Calculated properties

compound & symmetry & theory & γ$_{surf}$ [J/m2] \\
\hline
BeWN$_{2}$(10$\bar{1}$0) surface & #186 & r2SCAN & 2.49 \\